DFT results

We ran ωB97M-V//ωB97X-D3(BJ) on the gas-phase dissociative electron attachment e⁻ + GaMeEt → GaEt + CH3⁻ (remark: not checked against measurements) and found that its thermodynamic threshold energy at 0 K is 1.38 eV. When the gas-phase DEA reaction ReO2(NH2) + e⁻ → ReO(NH2) + O⁻ is calculated with r2SCAN-D4//ωB97X-D3(BJ) (remark: not checked against measurements), the thermodynamic threshold energy at 0 K is 5.98 eV. When Pt-substituted RhAl(110) (one Al replaced in the terminating Al/Rh plane) is calculated with rev-vdW-DF2, the height h of Pt above the top atoms of the bare surface is 0.07 Å, the distance of Pt from the ideal lattice position is 0.07 Å, the d_min(Pt–Rh) is 2.68 Å, the d_min(Pt–Al) is 2.82 Å, the AIM atomic charge q_Pt is -0.66 e and the largest host-lattice atomic displacement u_max is 0.17 Å. We ran LAK + Boltzmann transport with a constant relaxation time on cubic Y6Pt13Al4 in Im-3m (r2SCAN structure) (remark: the same calculation in r2SCAN missed its lab check on Hall coefficients for a constant mean free path) and found that its weak-field ordinary Hall coefficient at 295 K is 1.02 ×10⁻¹⁰ m³/C. We ran r2SCAN ΔSCF on r2SCAN+rVV10 geometries on a Cl atom (in Cl4HOSi2; bonded to Si; one of 4 alike) of the adsorbed product of the step O-Si(SiCl3)Cl2* + H2O → O-Si(SiCl3)Cl(OH)* + HCl (earlier: Si2Cl6 binds at O-H and loses Cl as HCl; SiCl3 = trichlorosilyl) on amorphous SiO2 with 4.1 OH per nm² (coverage 0.69 per nm²) (remark: not checked against measurements; one small patch, and a learned potential made the glass; the surface is metastable, as it has a lower form; the product may have lower forms) and found that its ΔE_B(Cl 2p3/2) relative to Si-bonded Cl in Si2Cl6 gas is -0.70 eV, its initial-state part of BE(Cl 2p3/2) − BE(2p3/2 of Si-bonded Cl in Si2Cl6 gas) is -0.16 eV and its final-state contribution to the Cl 2p3/2 core-level shift relative to Cl bonded to Si in gas-phase Si2Cl6 is -0.54 eV. We ran r2SCAN+rVV10 on the reaction Si2H6(g) → SiH3* + SiH3* (dissociative adsorption) at two bonded surface atoms (bare Ge and bare Ge) on otherwise H-passivated Ge(110) surface (1.36 nm² cell) and found that its newly formed Si-Ge bond length in the product (shorter of two) is 2.39 Å and its product Si–Ge distance for the longer of the two bonds formed in the reaction is 2.40 Å. We ran ωB97M-V/SMD//B3LYP-D4 with no outer waters on the water-solvated [MoOF2(OH)(H2O)2] complex (distorted octahedral, doublet) (remark: a structure keeps a stray imaginary mode) and found that its spin population on Mo is 0.95. We ran transition-state theory on r2SCAN+rVV10 on 1,3-dimethylimidazol-2-ylidene adsorbed on amorphous HfO2 with 6.7 OH per nm² (1.19 nm² cell, gas at 10 Pa) (remark: not checked against measurements; one patch of a glass that a learned potential made) and found that its log10 of the equilibrium fractional coverage of the molecular (non-dissociated) precursor state at 250 °C, ignoring its reactions is 0.0. We ran CCSD(T)//ωB97X-D3(BJ) on the gas-phase dissociative ionization e⁻ + GaMe(SH) → Ga(SH)⁺ + CH3 + 2 e⁻ (remark: not checked against measurements) and found that its thermodynamic threshold energy at 0 K is 10.06 eV. When cyclo[CH2CH2CHCHCH]* decomposition to adsorbed cyclopentadiene and adsorbed atomic hydrogen on Al-terminated RuAl(100) is calculated with optB88-vdW//rev-vdW-DF2 (remark: the same calculation in rev-vdW-DF2 missed its lab check), the forward activation barrier from the adsorbed reactant is 1.23 eV. We ran TASK on r2SCAN geometries on F-43m InAs containing 2.8×10²⁰ cm⁻³ of O_As defects (1.56% of As sites) (periodic array of neutral dopants, at the undoped r2SCAN+rVV10 lattice, no spin-orbit coupling) (remark: not checked against measurements) and found that its calculated E_C − E_V of the undoped host is 0.674 eV. We ran HSE06-D3(BJ)//r2SCAN+rVV10 on the reaction Ga(C2H5)* + F* + Zn(C2H5)2(g) → Ga(C2H5)2* + ZnF(C2H5)(g) at a top Ga atom (originally bonded to 3 F and 2 O) on (010) surface of fluorinated β-Ga2O3, 11.6 F atoms/nm² (1.37 nm² cell) (remark: not checked against measurements; a state may be metastable; the surface is metastable, as it has a lower form) and found that its reaction energy for uptake of the ligand is 0.69 eV. We ran transition-state theory on optB88-vdW//r2SCAN+rVV10 on the reaction O-[C6H11]* + HfCl4 → O-HfCl3* + [C6H11]Cl at a full inhibitor layer of 3-hexyne (bound by hexyne + H* → C6H11*; 2.7 per nm²), less one molecule per cell, on amorphous TiO2 with 4.1 OH per 100 Å² of surface (1.46 nm² cell, gas at 10 Pa) (remark: not checked against measurements; from a constrained structure, not a true saddle; one patch of a glass that a learned potential made; the separated products may be too high; with estimated vibrations) and found that its common logarithm of the net per-site reaction rate in s⁻¹ at 150 °C, competition from other reactions ignored is -10.8, its common logarithm of the net per-site reaction rate in s⁻¹ at 250 °C, competition from other reactions ignored is -6.2 and its common logarithm of the net per-site reaction rate in s⁻¹ at 350 °C, competition from other reactions ignored is -3.1. We ran ωB97X-D3(BJ) on gaseous Ir(dmae)⁺ (doublet, cation of: (2-dimethylaminoethoxo)iridium) and found that its internuclear separation R(Ir–O) is 1.832 Å, its internuclear separation R(Ir–N) is 2.017 Å and its θ(N–Ir–O) is 88 degrees. When Ta(CH3OH)(CH3O)(NH) on N-terminated ε-TaN(10-11) is calculated with RPBE//rev-vdW-DF2 (remark: the same calculation in rev-vdW-DF2 missed its lab check), the formation energy with Ta(s), CH4(g), H2O(g), NH3(g) and H2(g) as reference species is 0.25 eV. When the reaction OH(surface) + 1/2 Cl2(g) → Cl(surface) + 1/2 O2(g) + 1/2 H2(g) on hydroxylated α-Al2O3(0001), with 15.3 bridging OH per nm², after replacing 10.2 OH per nm² by Cl (1.37 nm² cell) is calculated with RPBE//r2SCAN+rVV10 (remark: not checked against measurements; a rebuilt layer, which a real surface needn't reach), the mean energy change of the reaction on going from zero to this coverage is 1.51 eV.